DFT results

DFT (r2SCAN) gives the BiMg5(10-10) surface [No. 189] (slab thickness = 19.2 Å) an average nearest-neighbor distance ⟨dNN⟩ of 3.123 Å, a slab thickness between the outermost nuclei of 17.50 Å and a closest atom–atom distance of 3.032 Å.
r2SCAN+SOC predicts that a neutral Ga vacancy (VGa) (next to 6 Ga and 6 Ti) in GaNbTiC [No. 187] (32-atom cell, μi = μi(pure element)) (remark: doubtful: it includes the strain energy of another functional's geometry) has a ΔEf of 2.83 eV.
MS1 predicts that Si substituting for P (SiP) in GaB4P4Sb [No. 82] (1/16 substitution) (remark: doubtful: it includes the strain energy of another functional's geometry) has a ΔE_sub of 1.87 eV.
DFT-PBEsol predicts that AuCrHfSi2 [No. 119] has a N(E) within ~0.4 eV of EF of 0.713 states/eV per atom, a spin polarisation near the Fermi level of -19.38 % and a largest atomic spin magnetic moment of 1.489 μ_B.
DFT-PBEsol predicts that S substituting for O (SO) (site 1 of 3) in Zr3Sr2O8 [No. 12] (1/16 substitution) has a ΔE_sub of 2.84 eV.
DFT (r2SCAN) predicts that the (110) surface of V9Mo2 [C2/m] (7.9 Å film) has an average nearest-neighbor distance ⟨dNN⟩ of 2.454 Å, a slab thickness between the outermost nuclei of 6.960 Å and a closest atom–atom distance of 2.313 Å.
DFT (r2SCAN) gives the GaNiRuMn(110) surface [No. 216] (slab thickness = 4.1 Å) a specific surface energy of 1.99 J/m^2.
DFT (r2SCAN) gives Al2Cu4Y [No. 139] a lattice parameter a of 6.354 Å, a unit cell dimension c of 5.105 Å, a mass density of 6.397 g/cc, an average nearest-neighbor distance ⟨dNN⟩ of 2.508 Å and a closest atom–atom distance of 2.417 Å.
PET-OMat-S (machine-learned potential) gives CoRu5Nb4 [No. 12] a bulk modulus K of 234 GPa.
hybrid DFT (HSE06) predicts that P substituting for O (PO) (site 2 of 3) in WBa2O3F4 [No. 9] (1/12 substitution) has a lattice parameter a of 11.74 Å, a lattice parameter b of 9.572 Å, a unit cell dimension c of 7.206 Å, a mean dopant–nearest-neighbour distance of 2.277 Å and a ΔV_atom/V_atom of 3.261 %.
revTPSS predicts that SnAu6Rb2Si [No. 160] has a N(E) within ~0.4 eV of EF of 0.204 states/eV per atom.
r2SCAN+rVV10 gives a neutral Co vacancy (VCo) (site 2 of 2) in In2Co3O8 [No. 12] (26-atom cell, μi = μi(pure element)) (remark: doubtful: it includes the strain energy of another functional's geometry) a ΔEf of 5.89 eV.